Computed values

## pre-reaction adduct for gas-phase formation of HfClI3 and SiI(OSiH3)3 from HfI4 and SiCl(OSiH3)3, singlet; second reactant: a molecular model of a chloride; surface modeled: silica
ωB97M-V//ωB97X-D3(BJ) results
remark: not checked against measurements
enthalpy at 298 K relative to the separated reactants: -44.5 kJ/mol

## reaction of Ir(CH2CHCH2)3 vapor with 9 equiv of O2 gas yielding solid iridium, 9 equiv of CO2 gas and 15/2 equiv of H2 gas
ωB97M-V with measured sublimation enthalpies results
remark: this method missed its lab check
reaction enthalpy at 298 K: -38.21 eV

## the Σ33 (118)[1-10] symmetric tilt grain boundary in bcc W
RPBE results
remark: not checked against measurements
work of separation: 5.10 J/m²

## SiBr4 adsorbed on bare TiN(100), coverage 0.86 per nm², intact
r²SCAN+rVV10 results
remark: partly dissociated, with a bond stretched by over 18%; at best metastable, as a reacted form is lower in r2SCAN+rVV10
net Bader charge on the adsorbate: -0.98 e
work function change on adsorption: 1.88 eV

## amorphous Al2O3 film surface with an areal OH density of 7.2/nm², reaction O-H* + Si3H8 → O-SiH2(SiH3)* + SiH4, 1.11 nm² surface unit cell
optB88-vdW//r²SCAN+rVV10 results
remark: r2SCAN+rVV10 missed its lab check on barriers; a higher saddle may lie on the way; includes a surface proton's move; one patch of a glass that a learned potential made; other bonds change too; the slab has a lower form
activation barrier (from the adsorbed state): 1.14 eV

## aqueous reaction H3PO4 + Sn(OH)3(OSi(OH)3) → Si(OH)3(OP(O)(OH)2) + Sn(OH)4, pure water as a continuum only, non-dissociated solutes at 1 mol/L
r²SCAN-D4/SMD//B3LYP-D4 results
remark: checked against only a few measurements
Gibbs energy of reaction at 25 °C: 1.3 kJ/mol

## Si, Ge at an interstitial site, spin state with total moment 1 μB for defect charge +1 and 0 μB for defect charge 0, metastable form of the defect at charge 0
DD-r²SCAN results
remark: one charge is never the lowest (negative U); the carrier changes its orbital on the way; one vibration describes it poorly; from an extrapolated curve; such barriers missed their lab check, and real ones can be far lower
classical capture barrier from the configuration-coordinate curves (electron capture at charge +1): 0.06 eV

## reaction SiH3OC(CH3)(CHC(CH3)(O))* → acac* + SiH3* on Sc/Si-terminated ScSi(010) (axes c < a < b), acac: acetylacetonate
r²SCAN+rVV10//rev-vdW-DF2 results
remark: the same calculation in rev-vdW-DF2 missed its lab check; the program warned about an electronic state; it probably has a faster way to split
energy of the transition state relative to the gas-phase reactant: -3.35 eV

## the gas-phase ligand exchange PtCl2(CO)2 + BH3 → PtHCl(CO)2 + BH2Cl
PBE0-D3(BJ)//ωB97X-D3(BJ) results
remark: not checked against measurements
reaction enthalpy at 298 K: -77.6 kJ/mol

## amorphous indium gallium oxide with an atomic In:Ga ratio of 1:5, H atom (of a hydroxyl; nearest O at 0.997 and 1.67 Å; its O has Ga at 1.90 Å (which has 4 O), Ga at 1.93 Å (5 O)) at an O vacancy holding two H (charge +2; as one H on metal and a hydroxyl; the missing O was bonded to 1 In and 3 Ga; nearest metals Ga at 1.9 Å, Ga at 2.2 Å, Ga at 2.3 Å, In at 2.5 Å and Ga at 3.6 Å)
HSE06 on r²SCAN geometries results
remark: such values missed their lab check, which had only other elements; a learned potential made the glass
quadrupole coupling C_Q of ²H: 0.199 MHz
field-gradient asymmetry η: 0.10

## β-Si3N4(0001) with 6.0 OH and 6.0 NH per nm², MoO2Br2 adsorbed, 1.50 nm² cell
r²SCAN+rVV10 results
remark: the slab has a lower form
shortest distance from the molecule's Mo to the surface's O: 2.24 Å
shortest distance from the molecule's O to the surface's H: 1.86 Å
net Bader charge of the adsorbed molecule: -0.08 e

## monoclinic HfO2 (space group P21/c), O-site As, charge +2, spin 1/2, on the O site with 3 Hf at a mean 2.08 Å, about C1 symmetry, nucleus: O with 1 As at 1.91 Å and 3 Hf at 2.19 to 2.21 Å, 1.91 Å from the atom with the most spin
hybrid DFT (HSE06) results
remark: this charge is never the stable one
isotropic ¹⁷O hyperfine coupling a: -21.8 MHz
axial ¹⁷O hyperfine coupling b (A∥ = a + 2b): -10.5 MHz
quadrupole coupling eQVzz/h of ¹⁷O: -4.43 MHz
field-gradient asymmetry η: 0.21
net spin on the atom (in its Voronoi cell): 0.061 electrons
net s spin on the atom (in its PAW sphere): 0.003 electrons

## am-SiO2 with a surface OH concentration of 4.1 per nm², C atom (in a molecule with no bond to the surface; bonded to H, 2 C and Mo; one of 12 alike) of intact adsorbed Mo(C6H6)2, surface coverage 0.69 nm⁻²
r²SCAN on r²SCAN+rVV10 geometries results
remark: one small patch, and a learned potential made the glass; the surface is metastable, as it has a lower form
Bader charge of C (ground state): -0.05 e
Bader charge of C (with the core hole, counting its charge): -1.27 e
adsorbate's gain of Bader electrons with the core hole (which overstates the charge transfer): 0.06
range of the initial-state C 1s shifts over the like atoms (highest less lowest): 0.16 eV

## gaseous Zn(dmp)2, dmp: 3-dimethylaminopropyl
PBE0-D3(BJ) results
dipole moment: 2.58 D
HOMO energy: -5.68 eV
calculated HOMO-LUMO gap: 5.39 eV
zero-point energy: 879.0 kJ/mol
standard entropy at 298 K: 534 J/(mol K)
harmonic wavenumber of the strongest infrared band: 2975 cm-1

## the gas-phase oxidative addition Ru(dmbd)(CO)2 + H2 → RuH2(dmbd)(CO)2, dmbd: 2,3-dimethylbutadiene
transition-state theory with Eckart tunneling on PBE0-D3(BJ)//ωB97X-D3(BJ) results
remark: the same calculation in ωB97M-V missed its lab check on rates; in ωB97M-V at 300 °C it's limited by collisions, so only an upper bound; a lower saddle may exist; overstated, as the saddle lies below the reactants; may be far slower at low pressure
log10 of the rate constant in cm³ molecule⁻¹ s⁻¹ (100 °C, high-pressure limit): -8.8
log10 of the rate constant in cm³ molecule⁻¹ s⁻¹ (200 °C, high-pressure limit): -8.8
log10 of the rate constant in cm³ molecule⁻¹ s⁻¹ (300 °C, high-pressure limit): -9.0
log10 of the rate constant in cm³ molecule⁻¹ s⁻¹ (400 °C, high-pressure limit): -9.3

## bare NiSi (010) substrate (Pnma axes, b < a, c), C atom (in CH3; bonded to 3 H, and to Si of the surface; one of 2 alike) of reacted InMe3 (split into CH3In (on Ni and Si) and 2 × CH3 (on Si)), surface coverage 0.89 nm⁻²
RPBE ΔSCF on r²SCAN+rVV10 geometries results
remark: not checked against measurements; the thin slab distorts; the surface is metastable, as it has a lower form; other products may be lower
core-level C 1s binding-energy shift (relative to C bonded to 3 H and In in gaseous InMe3, after adding the adsorbate-free surface's work function): -1.14 eV

## InGaZnO4 in a low-density amorphous state at 4.75 g/cm³, hydroxyl's O at interstitial H (charge -1; with two electrons trapped on metals)
LAK ΔSCF on r²SCAN geometries results
remark: a learned potential made the glass; without the cell's charged background, about 0.2 eV higher per unit of positive charge; some sites may ionize in a larger cell; some sites include a lasting rearrangement of the glass; most sites are probably less stable than at charge +1
core-level O 1s binding-energy shift (relative to its element's mean in the defect-free film, mean over 32 sites): 1.20 eV
core-level O 1s binding-energy shift (relative to its element's mean in the defect-free film, lowest of 32 sites): 0.03 eV
core-level O 1s binding-energy shift (relative to its element's mean in the defect-free film, highest of 32 sites): 2.19 eV
core-level O 1s binding-energy shift (relative to its element's mean in the defect-free film, mean over the 4 sites where it's bonded to 2 In and 1 Zn): 1.40 eV
core-level O 1s binding-energy shift (relative to its element's mean in the defect-free film, mean over the 6 sites where it's bonded to 1 In and 1 Ga): 0.94 eV
core-level O 1s binding-energy shift (relative to its element's mean in the defect-free film, mean over the 5 sites where it's bonded to 1 In, 1 Ga and 1 Zn): 1.57 eV

## free pair of neutral silicon and chromium atoms, lowest electronic state found, unrestricted calculation
scalar-relativistic MP2 results
remark: unlike r2SCAN's
net number of unpaired spins (0.3 Å apart): 0.00
net number of unpaired spins (0.8 Å apart): 2
net number of unpaired spins (0.9 Å apart): 0.00
net number of unpaired spins (1.1 Å apart): 2
net number of unpaired spins (1.6 Å apart): 2

## additional Rh atom in carbon-doped oxide (SiCOH) with one methyl per Si atom, charge state -1, ground-state site in each structural model, averaged over models
DFT (r2SCAN) results
remark: this method missed its lab check; the glass is a bond-switching model
distance from Rh to its nearest atom: 1.88 Å

## an isolated pair of neutral Co and Os atoms, lowest electronic state found, relative to the separate atoms
scalar-relativistic PBE0 results
remark: not checked against measurements
interaction energy (0.35 Å apart): 7342.4 eV
interaction energy (0.4 Å apart): 4953.2 eV
interaction energy (0.45 Å apart): 3456.6 eV
interaction energy (0.5 Å apart): 2478.8 eV
interaction energy (0.6 Å apart): 1327.9 eV
interaction energy (0.7 Å apart): 718.2 eV

## AlNaGe (space group P4/nmm), r2SCAN-optimized geometry
LAK + Boltzmann transport with a constant relaxation time results
remark: the same calculation in r2SCAN missed its lab check on Hall coefficients for a constant mean free path; so anisotropic that a polycrystal's value can lie far from the mean
ordinary weak-field Hall coefficient at 295 K (negative if electron-like) (field along a): 120 ×10⁻¹⁰ m³/C
ordinary weak-field Hall coefficient at 295 K (negative if electron-like) (field along c): -42.9 ×10⁻¹⁰ m³/C
ordinary weak-field Hall coefficient at 295 K (negative if electron-like) (averaged over directions): 65.8 ×10⁻¹⁰ m³/C

## the reaction Ru(cod)(CO)3* → Ru(CO)3* + cod* on Ru(0001), cod: 1,5-cyclooctadiene
r²SCAN+rVV10//rev-vdW-DF2 results
remark: this method puts whole depositions too far uphill; a ligand is bound by another atom than usual
reaction energy (each species adsorbed separately): -0.45 eV

## the reaction CF4* → CF3* + F* on Cu(111)
optB88-vdW//rev-vdW-DF2 results
remark: not checked against measurements
reaction energy (each species adsorbed separately): 0.13 eV

## GaN, Ga-site Al paired with interstitial N, charge 0, spin 1/2, about C1 symmetry, nucleus: Ga with 4 N at 1.91 to 1.96 Å, 4.42 Å from the atom with the most spin
hybrid DFT (HSE06) results
remark: the isotropic part lacks core polarization
principal ⁶⁹Ga hyperfine value (smallest in size): 10.9 MHz
principal ⁶⁹Ga hyperfine value (middle in size): 10.9 MHz
principal ⁶⁹Ga hyperfine value (largest in size): 14.9 MHz